Computed values

Task: estimate the r2SCAN+D3(BJ) result for a 2D sheet of ZrS2Br2 [P-1] (4L) (remark: doubtful: the cell may not be fully relaxed).
Answer: calculated band gap 1.67 eV

Q: What does GGA-PBEsol give for neutral Cu in an interstitial position in Cd4Zn3S5Te2 [R3m] (42-atom cell, μi = μi(pure element))?
A: The formation energy is 1.64 eV.

Task: estimate the GGA-PBEsol result for a Mg substitutional on Na (next to 3 F and 3 O) in Na2BSO4F3 [P-1] (1 in every 8 substituted).
Answer: lattice constant a 6.725 Å, lattice constant b 6.626 Å, lattice constant c 6.678 Å, mean distance from the doped site to its 6 nearest neighbours 2.105 Å and change in volume per atom 1.808 %

Task: estimate the MACE-MPA-0 (machine-learned potential) result for a neutral Mo-on-Zr antisite defect (site 2 of 4) in HfZr4MoN6 [Pm] (24-atom cell, μi = μi(pure element)).
Answer: formation energy 3.27 eV